PBEsol on r2SCAN+rVV10 geometries gives a free-standing α-PbO2-type (Pbcn) TiO2(001) slab with 6 cation layers (pristine surface, indexed using lattice parameters 4.5, 5.5 and 4.9 Å) (remark: not checked against measurements; these methods wrongly put other TiO2 phases below rutile) a formation energy from the bulk rutile polymorph (P42/mnm) of 287.1 meV per cation and an energy of the bulk counterpart above bulk rutile (P42/mnm) of -23.0 meV per cation.